First-principles data

Compound, Space group, System, Functional, Remark, Result
Mn2AlB2 MAB phase, Cmmm, "Pd substituting for Al, 1 in 5", r²SCAN, doubtful, density of states within about 0.4 eV of the Fermi level 0.452 states/eV per atom; spin polarisation near the Fermi level -14.25 %; net spin moment of the cell 16.96 μB; largest spin moment on one atom 2.774 μB
Li₄IrO₅, "I4/m, tetragonal", "F(O) center (next to 1 Ir and 5 Li), x_F = 20%", OFR2, "doubtful: the average over energy may be far from the value at the Fermi level itself, and can even change the other way", density of states within about 0.4 eV of the Fermi level 0.472 states/eV per atom
TaNb₈, "I4/mmm, tetragonal", -, r2SCAN+SOC, -, density of states within about 0.4 eV of the Fermi level 1.358 states/eV per atom
Pd₁₂Au₃Bi, "P4/mmm, tetragonal", "V(Au)⁰ center (site 2 of 2), 32 atoms/cell", r²SCAN, -, density of states within about 0.4 eV of the Fermi level 1.035 states/eV per atom